Compound, Case, Theory, Remark, ⁷¹Ga NMR quadrupolar coupling parameter C_Q [MHz], Asymmetry ηQ of the quadrupole coupling tensor
amorphous InGaZnO4, "Ga atom (bonded to 4 O; 3.28 Å from the defect) at an O vacancy holding one H (charge -1; as H on metal; the missing O was bonded to 1 In, 1 Ga and 2 Zn; nearest metals Zn at 1.9 Å, Zn at 2.1 Å, In at 2.7 Å, Ga at 2.7 Å and Zn at 3.1 Å)", r²SCAN, "such values missed their lab check; a learned potential made the glass; metals trap two of the electrons, and in HSE06 such forms are almost never as stable as charge +1", 16.3, 0.74